First-principles data

crystal & space group & case & method & remark & result \\
\hline
PbBa$_{2}$F$_{6}$(100) surface & No. 71 & film 4.3 angstroms in thickness & HISS & - & E$_{vac}$ − E$_{CBM}$ 0.66 eV \\
InZnMg & No. 187 & - & r²SCAN & - & enthalpy of formation -0.03 eV/atom \\
LaK$_{3}$F$_{6}$ & No. 12 & Ti$_{La}$, 1-in-4 replacement & DD-RSH-CAM & doubtful & theoretical largest eigenvalue gap in the neighborhood of the Fermi level 8.617 eV \\
AlZn$_{2}$Au$_{4}$Mg & No. 166 & Pb$_{Al}$, 1-in-4 replacement & HSE06 & - & DOS near E$_{F}$ (about ±0.4 eV) 0.225 states/eV per atom \\
BiAu$_{3}$Mg$_{2}$ & No. 123 & - & PBEsol & - & DOS near E$_{F}$ (about ±0.4 eV) 0.379 states/eV per atom \\
Ni$_{8}$PtPdCo$_{4}$Mn$_{2}$ & No. 121 & - & PBEsol & - & net spin moment 1.09 μB/atom \\
NiPt$_{3}$Fe$_{4}$ & No. 123 & - & PBEsol & - & DOS near E$_{F}$ (about ±0.4 eV) 0.821 states/eV per atom; spin polarization around the Fermi energy -38.16 %; maximum spin magnetic moment on a single atom 2.865 μB \\
TiCs$_{2}$Sb$_{2}$ & No. 72 & - & r²SCAN & - & unit-cell parameter a 8.193 Å; b-axis length 15.52 Å; lattice parameter c 7.100 Å \\
Na4SnSe4 & P-421c & (001) surface, 7.3 Å film & TM & doubtful: it includes the strain energy of another functional's geometry & E$_{surf}$ 0.39 J/m² \\
AsSe$_{2}$ & No. 5 & - & HSE06+D3 & - & mean layer spacing 5.121 Å \\
Cu$_{8}$Ni(001) surface & No. 139 & film 3.6 angstroms in thickness & AM05 & - & WF 4.54 eV \\
MoNi2 & P6/mmm & (10-11) surface, 10.2 Å film & PBEsol & - & DOS near E$_{F}$ (about ±0.2 eV) 1.009 states/eV per atom \\
GaZnRhIr(110) surface & No. 216 & film 8.5 angstroms in thickness & HSE06 & - & WF 4.76 eV \\
BiCa & No. 194 & - & r²SCAN & - & unit-cell parameter a 4.896 Å; lattice parameter c 6.706 Å; calculated density 5.942 g cm⁻³; ⟨d$_{NN}$⟩ 3.286 Å; smallest interatomic separation 3.286 Å \\
Al$_{8}$AuAgNi$_{2}$Sr$_{4}$ & No. 8 & - & HSE06 & doubtful: it includes the strain energy of another functional's geometry & enthalpy of formation -0.42 eV/atom \\
Fe4CoSi & P4/mmm & (110) surface, 7.9 Å film & HSE06 & - & net spin moment 2.18 μB/atom \\